DFT results

Compound, Case, Functional, Shortest bond length from Al to the ligand's phenolic O [Å], Longest bond length from Al to the ligand's phenolic O [Å], Bond length R(Al–OH) [Å], Shortest Al–OH2 bond length [Å], Longest Al–O(aqua) distance [Å]
[Al(C6H4O2)(OH)(H2O)3](aq), "octahedral, singlet, ligand bound by 2 phenolic O; ligand, in any protonation state: catecholate", B3LYP-D4/C-PCM with no outer waters, 1.853, 1.859, 1.788, 1.996, 2.043